## Si(111), with one H on each top Si atom, etch step (*Si)3Si(OH) + H2O(g) → (*Si)2Si(OH)2 + *SiH (H2O breaking the Si-Si back bond), 1.15 nm² cell
HSE06-D3(BJ)//r²SCAN+rVV10 with a ωB97M-V cluster correction results
remark: r2SCAN+rVV10 missed its lab check on barriers
reaction barrier measured from the adsorbed initial state: 2.05 eV
energy of the transition state with respect to the infinitely separated reactants: 1.64 eV
energy barrier for the reverse reaction: 1.88 eV

## Ni3Al (Pm-3m, no. 221), fluorine interstitial (F_{i}), most stable site, F next to 1 Al and 3 Ni
r²SCAN results
remark: run without spin, though r2SCAN would give the crystal moments; rough, from a coarse k-mesh
relaxation volume: 14.0 Å³

## aqueous Si–Si hydrolysis of the silicon model cluster Si(SiH3)(OH)2–SiH3, 3 further explicit waters, in pure water, direct path with no adduct
ωB97M-V/SMD//B3LYP-D4 results
remark: this method missed its lab check
ΔG(separated reactants → reactant complex) at 25 °C: 10.6 kJ mol⁻¹
Gibbs energy change ΔG at 25 °C on going from the separate reactants to the first transition state (in which Si–O forms, Si–Si breaks and H is transferred): 86.9 kJ mol⁻¹
Gibbs free energy of the intermediate (bond cleaved, new group on the central atom) relative to the separated reactants at 25 °C: 72.7 kJ mol⁻¹
relative free energy of the second transition structure (H transfer) at 25 °C, with the sum of the isolated reactants set to zero: 73.2 kJ mol⁻¹
ΔG(separated reactants → product complex) at 25 °C: -100.4 kJ mol⁻¹

## InGaZnO4 (P2/m, no. 10), gallium-site iron (Fe_{Ga}), Ga and Zn ordered in rows, charge 0, spin 5/2, about Cs symmetry
PBEsol on HSE06 geometries results
net unpaired spin on all iron atoms combined: 3.98 electrons
net unpaired spin on all gallium atoms combined: 0.03 electrons
net unpaired spin on all indium atoms combined: 0.01 electrons
net unpaired spin on all oxygen atoms combined: 0.93 electrons
net unpaired spin on all zinc atoms combined: 0.06 electrons

## bare (111)-oriented rhodium surface, ordered monolayer of the thiol C4H10S (R-SH → RS* + ½ H2, R = butyl), 4.6 molecules per nm², 2 per cell
rev-vdW-DF2 results
remark: this kind of calculation missed its lab check; such changes were mostly too negative
work function shift relative to the uncoated surface: -1.74 eV

## NbB2 (P6/mmm, no. 191), boron-site ruthenium (Ru_{B})
optB86b-vdW on r²SCAN geometries results
remark: not checked against measurements
dissolution energy of Ru with elemental bulk Ru and B as reference states: 2.78 eV

## gas-phase reaction of MoCl5 with CH3CH(CH3)OH to form Mo(CH3CH(CH3)O)Cl4 by proton transfer and HCl elimination
transition-state theory with Eckart tunneling on PBE0-D3(BJ)//ωB97X-D3(BJ) results
remark: the same calculation in ωB97M-V missed its lab check on rates
log10 of the bimolecular rate constant in cm³/(molecule·s) at 100 °C (high-pressure limit): -14.5
log10 of the bimolecular rate constant in cm³/(molecule·s) at 200 °C (high-pressure limit): -14.7
log10 of the bimolecular rate constant in cm³/(molecule·s) at 300 °C (high-pressure limit): -14.9
log10 of the bimolecular rate constant in cm³/(molecule·s) at 400 °C (high-pressure limit): -14.9

## dissociation step *CHCHC → *CHC + *CH on the (0001) facet of Co
RPBE//rev-vdW-DF2 results
remark: the barrier may be too low, as DFT didn't follow the whole path
activation energy from the adsorbed reactant: 0.91 eV

## Ru(Me-amd)2(CO)2 adsorbed on Ru/Si-terminated CsCl-type RuSi(110), Me-amd: N,N'-dimethylacetamidinate
detailed balance with unit sticking on r²SCAN+rVV10//rev-vdW-DF2 results
remark: the same calculation in rev-vdW-DF2 missed its lab check on binding energies
log10 k_des (s⁻¹) at 200 °C: 7.5
log10 k_des (s⁻¹) at 300 °C: 9.7
log10 k_des (s⁻¹) at 400 °C: 11.2

## methylated amorphous SiO2 with 2.8 Si-CH3/nm² and 1.4 OH/nm² (model of SiOCH), reaction [CHO2]* + Ru(tmm)(CO)3 → [CHO2]Ru(tmm)(CO)2* + CO (Ru(tmm)(CO)3 = tricarbonyl(trimethylenemethane)ruthenium) at a full inhibitor layer of HCOOH (bound by HCOOH + OH* → CHO2* + H2O; 1.4 per nm²), 1.45 nm² cell
ωB97M-V//r²SCAN+rVV10 results
remark: not checked against measurements; one patch of a glass that a learned potential made; the slab may have a lower form
reaction energy with the products still adsorbed, referenced to the separated reactants: 0.81 eV
reaction energy from the separated reactants to the separated products: 0.90 eV

## cleavage of fluorine from surface-bound SiCl2F2, with SiCl2F and F both staying adsorbed, on CoSi2(111) terminated by silicon
optB88-vdW//rev-vdW-DF2 results
remark: not checked against measurements
reaction energy E_rxn, non-interacting separate adsorbates: -0.43 eV

## near-interface oxygen vacancy in a-Al2O3/a-InGa3Zn2O8, 1.1 Å into the amorphous InGa3Zn2O8 from interface 1
r²SCAN results
remark: one site in one model; one charge is only metastable; the glass itself may hold the carrier; a lower structure may be missing; the same calculation in HSE06 missed its lab check
thermodynamic transition level ε(+2/0) relative to the valence band maximum of amorphous InGa3Zn2O8: 2.52 eV

## Σ = 17 symmetrical [1-10] tilt boundary on the (334) plane in f.c.c. copper
RPBE results
remark: the same calculation in r2SCAN missed its lab check; a lower structure may exist; may depend on the cell's size
γGB: 0.494 J m-2

## Ru(0001) with 1.0 F per nm² on its terrace, etch step *RuF3 + *F → RuF4(g) (the Ru is an adatom, and takes F from the terrace), 1.01 nm² cell
rev-vdW-DF2//r²SCAN+rVV10 results
remark: not checked against measurements; the open-shell product is less sure
reaction energy including product desorption: 4.49 eV

## Ta(N(CH3)2)3 adsorbed on N-terminated ε-TaN(10-11)
rev-vdW-DF2 results
q_ads (Bader): 0.04 e
ΔΦ upon adsorption (1 adsorbate per 1.96 nm²): -0.79 eV
harmonic ν_max of the adsorbate: 3053 1/cm

## H2O2 + Zn(OH)(OZn(OH)(H2O)2)(H2O)2 = Zn(OH)(OOH)(H2O)2 + Zn(OH)2(H2O)2 (aqueous, left to right), undissociated molecules at 1 mol/L in pure water, no explicit solvent
LC-ωPBE-D3(BJ)/SMD//B3LYP-D4 results
remark: checked against only a few measurements
Gibbs free energy of reaction at 25 °C: 62.0 kJ mol⁻¹

## amorphous In-Ga-Zn-O (In:Ga:Zn = 10:1:1), O atom (neighbours In at 2.07 Å (which has 5 O), In at 2.12 Å (5 O), In at 2.16 Å (5 O); 2.6 Å from the defect) at an O vacancy (charge +2; the missing O was bonded to 3 In and 1 Zn; nearest metals Zn at 2.3 Å, In at 2.3 Å, In at 2.4 Å, In at 2.7 Å and Zn at 3.1 Å)
HSE06 ΔSCF on r²SCAN geometries results
remark: not checked against measurements; a learned potential made the glass; without the cell's charged background, about 0.2 eV higher per unit of positive charge
ΔEB(O 1s) with respect to the pristine-film O average: 0.43 eV

## the reaction TiHCl* → TiH* + Cl* on N/Ti-terminated TiN(100)
harmonic transition-state theory on r²SCAN+rVV10//rev-vdW-DF2 results
remark: the same calculation in rev-vdW-DF2 missed its lab check on barriers
log10(k1/s⁻¹), forward step, T = 200 °C: -4.9
log10(k1/s⁻¹), forward step, T = 300 °C: -1.8
log10(k1/s⁻¹), forward step, T = 400 °C: 0.4
base-10 logarithm of the per-site reverse rate constant in s⁻¹ at 300 °C and unit coverages: 10.3

## amorphous TiO2 with 4.1 OH per nm², reaction MoCl5 → MoCl4* + Cl* at a full inhibitor layer of ethanol (bound by EtOH + OH* → C2H5O* + H2O; 4.1 per nm²), less one molecule per cell,, 1.46 nm² cell
r²SCAN+rVV10 results
remark: not checked against measurements; from a constrained structure, not a true saddle; one patch of a glass that a learned potential made; the constraint may raise the top
energy of the transition state with respect to the separated reactants: -1.32 eV
energy barrier with respect to the adsorbed state: 0.21 eV
ETS(inhibited) − ETS(uninhibited), each at its best site: 0.09 eV

## one Cs atom on free-standing monolayer 1H-MoS2 with a 21.8° tilt boundary of pentagons and heptagons, with Mo-Mo bonds
HSE06+rVV10 on r²SCAN+rVV10 geometries results
remark: not checked against measurements
activation energy for penetration of the sheet from the site where it lands: 7.00 eV

## cleavage of the Si–O bond by aqueous NH2O⁻ in the SiF3-OSiH3 cluster model of SiO2, 3 further explicit waters, etchant at 1 mol/L, associative path
r²SCAN-D4/SMD//B3LYP-D4 results
remark: this method missed its lab check; the change with temperature is unreliable
decadic logarithm of the Eyring–Polanyi rate per bond in s⁻¹ at 80 °C with etchant at 1 mol dm⁻³: 5.1

## decomposition of adsorbed Al(N(CH3)2)3Cl to adsorbed Al(N(CH3)2)3 and adsorbed Cl on CoAl(110) terminated by both Al and Co
harmonic transition-state theory on RPBE//rev-vdW-DF2 results
log10(k1/s⁻¹), forward step, T = 200 °C: 11.3
log10(k1/s⁻¹), forward step, T = 300 °C: 11.7
log10(k1/s⁻¹), forward step, T = 400 °C: 12.0
base-10 logarithm of the per-site reverse rate constant in s⁻¹ at 300 °C and unit coverages: 1.4

## vacuum-separated Hf0.5Zr0.5O2 (001) slab containing 6 cation planes and constructed from the non-centrosymmetric orthorhombic structure (space group Pca2_1), polar axis c, Hf and Zr in alternate planes, with 2 × (F⁻ added on the positive face and O replaced by F on the negative face) per 26 Å² cell, faces named by its polarization as cut
r²SCAN+rVV10 results
remark: not checked against measurements; the film left that phase as it relaxed, and what it became depends on the search; rough, as the bare film leaves this phase
surface charge-pair formation energy E_f with respect to the clean film (per pair, HF in, H2O out, favorable if negative): -3.196 eV

## bare (0001) surface of α-Al2O3, O atom (bonded to H and C, and to Al of the surface) of intact adsorbed iPrOH, coverage 0.73 per nm²
r²SCAN ΔSCF on r²SCAN+rVV10 geometries results
BE(O 1s) relative to E_vac of the surface prior to adsorption (single-line experimental calibration): 539.79 eV
XPS chemical shift of O 1s from the substrate component: 4.45 eV
O 1s XPS shift due to initial-state effects, measured from the substrate's own peak: 3.44 eV
final-state (screening) contribution to the O 1s binding energy shift from the substrate line: 1.01 eV

## gas-phase electron-impact dissociative ionization BO(OH) + e⁻ → OH⁺ + BO + 2e⁻
ωB97M-V//ωB97X-D3(BJ) results
remark: not checked against measurements
0 K thermochemical threshold energy: 19.19 eV

## zinc-blende GaP, missing phosphorus atom (v_{P}), charge +2, spin 1/2, about C3v symmetry, nucleus: Ga with 4 P at 2.35 to 2.39 Å, 3.66 Å from the atom with the most spin, mean of 3 alike
r²SCAN on HSE06 geometries results
remark: this charge is never the stable one; the isotropic part lacks core polarization; in a test radical the isotropic part was over 25% off the all-electron value
isotropic hyperfine parameter a(⁶⁹Ga): 12.8 MHz
⁶⁹Ga anisotropic hyperfine parameter b (A∥ = a + 2b): 1.60 MHz

## YNiGa4 (Cmcm, no. 63), r2SCAN structure, axes a < c < b
r²SCAN + spin-orbit coupling results
ballistic conductance per unit area across the (001) plane: 0.511 ×10¹⁵ S/m²
ballistic conductance per unit area across the (100) plane: 0.536 ×10¹⁵ S/m²
ballistic conductance per unit area across the (010) plane: 0.361 ×10¹⁵ S/m²
ballistic conductance per unit area across the (110) plane: 0.524 ×10¹⁵ S/m²
ballistic conductance per unit area across the (101) plane: 0.520 ×10¹⁵ S/m²
ballistic conductance per unit area across the (011) plane: 0.484 ×10¹⁵ S/m²

## aqueous cleavage of the Si-O bond of Si(CH(CH3)2)(OH)2-OSiH3 (a cluster model of a low-k film or a silane's monolayer) by water (helped by H3PO4), 3 further explicit waters, etchant at 1 mol/L, associative path
PBE0-D3(BJ)/SMD//B3LYP-D4 results
remark: this method missed its lab check; in ωB97M-V/SMD it lies below a neighboring minimum, so is no barrier from that side
Gibbs energy of the Si–O cleavage/H-transfer transition state TS2 at 25 °C relative to the reactants at infinite separation: 87.6 kJ mol⁻¹

## LuPdIn (P-62m, no. 189)
PBEsol + Boltzmann transport results
remark: the same calculation in r2SCAN missed its lab check
ρph along the a axis at 673 K: 121 μΩ·cm
c-axis phonon-limited resistivity at 673 K: 53.6 μΩ·cm
phonon-limited electrical resistivity at 673 K, averaged over directions: 85.2 μΩ·cm

## amorphous In-Ga-Zn oxide (In:Ga:Zn = 4:1:1), O atom (bonded to 4 In; 2.31 Å from the defect) at interstitial H (charge +1; as a hydroxyl; nearest metals In at 2.5 Å, In at 2.6 Å, In at 2.8 Å, Ga at 3.1 Å and In at 3.1 Å)
LAK on r²SCAN geometries results
remark: such values missed their lab check; a learned potential made the glass
¹⁷O C_Q: 1.59 MHz

## reactant complex of the gas-phase oxidative addition RhCp(CO) + SiH2Cl2 → RhH(SiHCl2)Cp(CO), singlet
r²SCAN-D4//ωB97X-D3(BJ) results
remark: not checked against measurements
enthalpy minus the summed enthalpies of the isolated reactants, all at 298 K: -96.1 kJ mol⁻¹

## the reaction MoI4* → MoI3* + I* on Si-terminated tetragonal MoSi2(112)
rev-vdW-DF2 results
remark: this method puts whole depositions too far uphill
reaction energy E_rxn, non-interacting separate adsorbates: -1.92 eV